First-principles data

At the HSE06 on r2SCAN geometries level, Si:In (Fd-3m, [In] = 3.9×10²⁰ cm⁻³, 0.781% of Si sites) (periodically doped with neutral impurities, r2SCAN cell parameters from before doping, excluding SOC) (remark: not checked against measurements) shows a free holes per dopant of 1 and a computed intrinsic band gap of the host material of 1.143 eV.